binary-encounter-Bethe (BEB) theory on G0W0 levels//ωB97X-D3(BJ) predicts that gaseous MoCl5(SMe2) (name: pentachloro(dimethyl sulfide)molybdenum) (remark: not checked against measurements) has a total electron-impact ionization cross section at 70 eV of 33.1 Å², a total electron-impact ionization cross section at 100 eV of 31.6 Å², a total electron-impact ionization cross section at 200 eV of 24.3 Å², a total electron-impact ionization cross section at 500 eV of 13.9 Å² and a total electron-impact ionization cross section at 1000 eV of 8.34 Å².
binary-encounter-Bethe (BEB) theory on G0W0 levels//ωB97X-D3(BJ) predicts that gaseous Al(tBu)Cl2 (name: (tert-butyl)dichloroaluminium) (remark: not checked against measurements) has a total electron-impact ionization cross section at 70 eV of 21.1 Å², a total electron-impact ionization cross section at 100 eV of 20.2 Å², a total electron-impact ionization cross section at 200 eV of 15.6 Å², a total electron-impact ionization cross section at 500 eV of 8.95 Å² and a total electron-impact ionization cross section at 1000 eV of 5.37 Å².
binary-encounter-Bethe (BEB) theory on G0W0 levels//ωB97X-D3(BJ) predicts that gaseous GaMe3 (name: trimethylgallium (TMGa)) (remark: not checked against measurements) has a total electron-impact ionization cross section at 70 eV of 13.2 Å², a total electron-impact ionization cross section at 100 eV of 12.8 Å², a total electron-impact ionization cross section at 200 eV of 10.2 Å², a total electron-impact ionization cross section at 500 eV of 6.18 Å² and a total electron-impact ionization cross section at 1000 eV of 3.84 Å².
binary-encounter-Bethe (BEB) theory on G0W0 levels//ωB97X-D3(BJ) predicts that gaseous SiHMe (name: hydrido(methyl)silicon) (remark: not checked against measurements) has a total electron-impact ionization cross section at 70 eV of 7.67 Å², a total electron-impact ionization cross section at 100 eV of 7.11 Å², a total electron-impact ionization cross section at 200 eV of 5.26 Å², a total electron-impact ionization cross section at 500 eV of 2.93 Å² and a total electron-impact ionization cross section at 1000 eV of 1.74 Å².
binary-encounter-Bethe (BEB) theory on G0W0 levels//ωB97X-D3(BJ) gives gaseous Pt(C2H4)(CO)2 (name: dicarbonyl(ethylene)platinum) (remark: not checked against measurements) a total electron-impact ionization cross section at 70 eV of 18.5 Å², a total electron-impact ionization cross section at 100 eV of 18.3 Å², a total electron-impact ionization cross section at 200 eV of 15.0 Å², a total electron-impact ionization cross section at 500 eV of 9.03 Å² and a total electron-impact ionization cross section at 1000 eV of 5.54 Å².
binary-encounter-Bethe (BEB) theory on G0W0 levels//ωB97X-D3(BJ) gives gaseous Rh(CO)2 (name: dicarbonylrhodium) (remark: not checked against measurements) a total electron-impact ionization cross section at 70 eV of 13.0 Å², a total electron-impact ionization cross section at 100 eV of 13.0 Å², a total electron-impact ionization cross section at 200 eV of 10.8 Å², a total electron-impact ionization cross section at 500 eV of 6.67 Å² and a total electron-impact ionization cross section at 1000 eV of 4.12 Å².
binary-encounter-Bethe (BEB) theory on G0W0 levels//ωB97X-D3(BJ) gives gaseous Ti(OMe)4(NHMe2) (name: (dimethylamine)tetramethoxotitanium) (remark: not checked against measurements) a total electron-impact ionization cross section at 70 eV of 33.1 Å², a total electron-impact ionization cross section at 100 eV of 32.8 Å², a total electron-impact ionization cross section at 200 eV of 26.7 Å², a total electron-impact ionization cross section at 500 eV of 16.0 Å² and a total electron-impact ionization cross section at 1000 eV of 9.79 Å².
binary-encounter-Bethe (BEB) theory on G0W0 levels//ωB97X-D3(BJ) predicts that gaseous HfBr(NMe2)3 (name: bromotris(dimethylamido)hafnium) (remark: not checked against measurements) has a total electron-impact ionization cross section at 70 eV of 35.3 Å², a total electron-impact ionization cross section at 100 eV of 34.0 Å², a total electron-impact ionization cross section at 200 eV of 26.6 Å², a total electron-impact ionization cross section at 500 eV of 15.4 Å² and a total electron-impact ionization cross section at 1000 eV of 9.31 Å².
binary-encounter-Bethe (BEB) theory on G0W0 levels//ωB97X-D3(BJ) gives gaseous MoCl4I (name: tetrachloroiodomolybdenum) (remark: not checked against measurements) a total electron-impact ionization cross section at 70 eV of 24.1 Å², a total electron-impact ionization cross section at 100 eV of 22.8 Å², a total electron-impact ionization cross section at 200 eV of 17.4 Å², a total electron-impact ionization cross section at 500 eV of 9.87 Å² and a total electron-impact ionization cross section at 1000 eV of 5.90 Å².
binary-encounter-Bethe (BEB) theory on G0W0 levels//ωB97X-D3(BJ) predicts that gaseous CFI2 (name: fluorodiiodomethyl radical) (remark: not checked against measurements) has a total electron-impact ionization cross section at 70 eV of 13.2 Å², a total electron-impact ionization cross section at 100 eV of 12.5 Å², a total electron-impact ionization cross section at 200 eV of 9.53 Å², a total electron-impact ionization cross section at 500 eV of 5.45 Å² and a total electron-impact ionization cross section at 1000 eV of 3.27 Å².
binary-encounter-Bethe (BEB) theory on G0W0 levels//ωB97X-D3(BJ) predicts that gaseous Ru(C2H4)(CO)4 (name: tetracarbonyl(ethylene)ruthenium) (remark: not checked against measurements) has a total electron-impact ionization cross section at 70 eV of 23.3 Å², a total electron-impact ionization cross section at 100 eV of 23.3 Å², a total electron-impact ionization cross section at 200 eV of 19.4 Å², a total electron-impact ionization cross section at 500 eV of 11.8 Å² and a total electron-impact ionization cross section at 1000 eV of 7.28 Å².
binary-encounter-Bethe (BEB) theory on G0W0 levels//ωB97X-D3(BJ) gives gaseous SnCp(OH) (name: (cyclopentadienyl)(hydroxo)tin) (remark: not checked against measurements) a total electron-impact ionization cross section at 70 eV of 18.7 Å², a total electron-impact ionization cross section at 100 eV of 17.9 Å², a total electron-impact ionization cross section at 200 eV of 14.0 Å², a total electron-impact ionization cross section at 500 eV of 8.11 Å² and a total electron-impact ionization cross section at 1000 eV of 4.89 Å².
binary-encounter-Bethe (BEB) theory on G0W0 levels//ωB97X-D3(BJ) predicts that gaseous Hf(NH2)4 (name: tetraamidohafnium) (remark: not checked against measurements) has a total electron-impact ionization cross section at 70 eV of 16.9 Å², a total electron-impact ionization cross section at 100 eV of 16.4 Å², a total electron-impact ionization cross section at 200 eV of 13.1 Å², a total electron-impact ionization cross section at 500 eV of 7.71 Å² and a total electron-impact ionization cross section at 1000 eV of 4.68 Å².
binary-encounter-Bethe (BEB) theory on G0W0 levels//ωB97X-D3(BJ) gives gaseous BCl2(iPr-amd) (name: dichloro(N,N'-diisopropylacetamidinato)borane) (remark: not checked against measurements) a total electron-impact ionization cross section at 70 eV of 35.5 Å², a total electron-impact ionization cross section at 100 eV of 34.4 Å², a total electron-impact ionization cross section at 200 eV of 27.0 Å², a total electron-impact ionization cross section at 500 eV of 15.7 Å² and a total electron-impact ionization cross section at 1000 eV of 9.48 Å².
binary-encounter-Bethe (BEB) theory on G0W0 levels//ωB97X-D3(BJ) predicts that gaseous GeBrI (name: bromoiodogermylene) (remark: not checked against measurements) has a total electron-impact ionization cross section at 70 eV of 13.7 Å², a total electron-impact ionization cross section at 100 eV of 12.4 Å², a total electron-impact ionization cross section at 200 eV of 8.91 Å², a total electron-impact ionization cross section at 500 eV of 4.84 Å² and a total electron-impact ionization cross section at 1000 eV of 2.84 Å².
binary-encounter-Bethe (BEB) theory on G0W0 levels//ωB97X-D3(BJ) predicts that gaseous Hacac (name: acetylacetone (enol)) (remark: not checked against measurements) has a total electron-impact ionization cross section at 70 eV of 15.6 Å², a total electron-impact ionization cross section at 100 eV of 15.5 Å², a total electron-impact ionization cross section at 200 eV of 12.7 Å², a total electron-impact ionization cross section at 500 eV of 7.60 Å² and a total electron-impact ionization cross section at 1000 eV of 4.65 Å².
binary-encounter-Bethe (BEB) theory on G0W0 levels//ωB97X-D3(BJ) gives gaseous HfH(iPr)3 (name: hydridotriisopropylhafnium) (remark: not checked against measurements) a total electron-impact ionization cross section at 70 eV of 33.7 Å², a total electron-impact ionization cross section at 100 eV of 32.3 Å², a total electron-impact ionization cross section at 200 eV of 25.1 Å², a total electron-impact ionization cross section at 500 eV of 14.5 Å² and a total electron-impact ionization cross section at 1000 eV of 8.70 Å².
binary-encounter-Bethe (BEB) theory on G0W0 levels//ωB97X-D3(BJ) predicts that gaseous InMe3(SMe2) (name: (dimethyl sulfide)trimethylindium) (remark: not checked against measurements) has a total electron-impact ionization cross section at 70 eV of 25.3 Å², a total electron-impact ionization cross section at 100 eV of 24.4 Å², a total electron-impact ionization cross section at 200 eV of 19.1 Å², a total electron-impact ionization cross section at 500 eV of 11.2 Å² and a total electron-impact ionization cross section at 1000 eV of 6.80 Å².
binary-encounter-Bethe (BEB) theory on G0W0 levels//ωB97X-D3(BJ) gives gaseous SnFI2 (name: fluorodiiodotin) (remark: not checked against measurements) a total electron-impact ionization cross section at 70 eV of 15.3 Å², a total electron-impact ionization cross section at 100 eV of 14.2 Å², a total electron-impact ionization cross section at 200 eV of 10.6 Å², a total electron-impact ionization cross section at 500 eV of 5.98 Å² and a total electron-impact ionization cross section at 1000 eV of 3.56 Å².
binary-encounter-Bethe (BEB) theory on G0W0 levels//ωB97X-D3(BJ) gives gaseous SeHI (name: hydridoiodoselenium) (remark: not checked against measurements) a total electron-impact ionization cross section at 70 eV of 10.3 Å², a total electron-impact ionization cross section at 100 eV of 9.39 Å², a total electron-impact ionization cross section at 200 eV of 6.76 Å², a total electron-impact ionization cross section at 500 eV of 3.68 Å² and a total electron-impact ionization cross section at 1000 eV of 2.16 Å².
binary-encounter-Bethe (BEB) theory on G0W0 levels//ωB97X-D3(BJ) gives gaseous Ag(OH) (name: hydroxosilver) (remark: not checked against measurements) a total electron-impact ionization cross section at 70 eV of 8.39 Å², a total electron-impact ionization cross section at 100 eV of 8.44 Å², a total electron-impact ionization cross section at 200 eV of 7.19 Å², a total electron-impact ionization cross section at 500 eV of 4.51 Å² and a total electron-impact ionization cross section at 1000 eV of 2.81 Å².
binary-encounter-Bethe (BEB) theory on G0W0 levels//ωB97X-D3(BJ) gives gaseous Mo(NtBu)Cl2 (name: (tert-butylimido)dichloromolybdenum) (remark: not checked against measurements) a total electron-impact ionization cross section at 70 eV of 25.5 Å², a total electron-impact ionization cross section at 100 eV of 24.7 Å², a total electron-impact ionization cross section at 200 eV of 19.4 Å², a total electron-impact ionization cross section at 500 eV of 11.3 Å² and a total electron-impact ionization cross section at 1000 eV of 6.81 Å².
binary-encounter-Bethe (BEB) theory on G0W0 levels//ωB97X-D3(BJ) predicts that gaseous GaMe2(NSi2H6) (name: (disilylamido)dimethylgallium) (remark: not checked against measurements) has a total electron-impact ionization cross section at 70 eV of 20.3 Å², a total electron-impact ionization cross section at 100 eV of 19.4 Å², a total electron-impact ionization cross section at 200 eV of 15.2 Å², a total electron-impact ionization cross section at 500 eV of 8.97 Å² and a total electron-impact ionization cross section at 1000 eV of 5.50 Å².
binary-encounter-Bethe (BEB) theory on G0W0 levels//ωB97X-D3(BJ) gives gaseous SnMe3Ph (name: trimethyl(phenyl)tin) (remark: not checked against measurements) a total electron-impact ionization cross section at 70 eV of 28.4 Å², a total electron-impact ionization cross section at 100 eV of 27.2 Å², a total electron-impact ionization cross section at 200 eV of 21.0 Å², a total electron-impact ionization cross section at 500 eV of 12.0 Å² and a total electron-impact ionization cross section at 1000 eV of 7.23 Å².
binary-encounter-Bethe (BEB) theory on Hartree-Fock orbitals with an ωB97M-V threshold predicts that gaseous MoO2H(iPr-amd) (name: (N,N'-diisopropylacetamidinato)hydridodioxomolybdenum) (remark: not checked against measurements) has a total electron-impact ionization cross section at 70 eV of 29.0 Å², a total electron-impact ionization cross section at 100 eV of 29.0 Å², a total electron-impact ionization cross section at 200 eV of 23.8 Å², a total electron-impact ionization cross section at 500 eV of 14.3 Å² and a total electron-impact ionization cross section at 1000 eV of 8.77 Å².
binary-encounter-Bethe (BEB) theory on G0W0 levels//ωB97X-D3(BJ) predicts that gaseous Co(MeCp)H (name: hydrido(methylcyclopentadienyl)cobalt) (remark: not checked against measurements) has a total electron-impact ionization cross section at 70 eV of 18.0 Å², a total electron-impact ionization cross section at 100 eV of 17.9 Å², a total electron-impact ionization cross section at 200 eV of 14.8 Å², a total electron-impact ionization cross section at 500 eV of 9.12 Å² and a total electron-impact ionization cross section at 1000 eV of 5.65 Å².
binary-encounter-Bethe (BEB) theory on G0W0 levels//ωB97X-D3(BJ) predicts that gaseous Zr(CH2SiMe3)Cl3 (name: trichloro(trimethylsilylmethyl)zirconium) (remark: not checked against measurements) has a total electron-impact ionization cross section at 70 eV of 30.5 Å², a total electron-impact ionization cross section at 100 eV of 29.2 Å², a total electron-impact ionization cross section at 200 eV of 22.5 Å², a total electron-impact ionization cross section at 500 eV of 12.9 Å² and a total electron-impact ionization cross section at 1000 eV of 7.74 Å².
binary-encounter-Bethe (BEB) theory on G0W0 levels//ωB97X-D3(BJ) gives gaseous P(OEt)3 (name: triethoxyphosphine) (remark: not checked against measurements) a total electron-impact ionization cross section at 70 eV of 25.8 Å², a total electron-impact ionization cross section at 100 eV of 25.4 Å², a total electron-impact ionization cross section at 200 eV of 20.5 Å², a total electron-impact ionization cross section at 500 eV of 12.2 Å² and a total electron-impact ionization cross section at 1000 eV of 7.44 Å².
binary-encounter-Bethe (BEB) theory on G0W0 levels//ωB97X-D3(BJ) gives gaseous ZrEt4 (name: tetraethylzirconium) (remark: not checked against measurements) a total electron-impact ionization cross section at 70 eV of 31.4 Å², a total electron-impact ionization cross section at 100 eV of 30.1 Å², a total electron-impact ionization cross section at 200 eV of 23.3 Å², a total electron-impact ionization cross section at 500 eV of 13.4 Å² and a total electron-impact ionization cross section at 1000 eV of 8.08 Å².
binary-encounter-Bethe (BEB) theory on G0W0 levels//ωB97X-D3(BJ) gives gaseous Pt(MeCp)Me2(NH2) (name: amidodimethyl(methylcyclopentadienyl)platinum) (remark: not checked against measurements) a total electron-impact ionization cross section at 70 eV of 32.7 Å², a total electron-impact ionization cross section at 100 eV of 31.6 Å², a total electron-impact ionization cross section at 200 eV of 24.9 Å², a total electron-impact ionization cross section at 500 eV of 14.6 Å² and a total electron-impact ionization cross section at 1000 eV of 8.82 Å².
binary-encounter-Bethe (BEB) theory on G0W0 levels//ωB97X-D3(BJ) predicts that gaseous GeMe3(iPr) (name: isopropyltrimethylgermane) (remark: not checked against measurements) has a total electron-impact ionization cross section at 70 eV of 22.7 Å², a total electron-impact ionization cross section at 100 eV of 21.7 Å², a total electron-impact ionization cross section at 200 eV of 16.8 Å², a total electron-impact ionization cross section at 500 eV of 9.61 Å² and a total electron-impact ionization cross section at 1000 eV of 5.77 Å².
binary-encounter-Bethe (BEB) theory on G0W0 levels//ωB97X-D3(BJ) predicts that gaseous MoH(CO)3 (name: tricarbonylhydridomolybdenum) (remark: not checked against measurements) has a total electron-impact ionization cross section at 70 eV of 15.4 Å², a total electron-impact ionization cross section at 100 eV of 15.4 Å², a total electron-impact ionization cross section at 200 eV of 12.7 Å², a total electron-impact ionization cross section at 500 eV of 7.72 Å² and a total electron-impact ionization cross section at 1000 eV of 4.75 Å².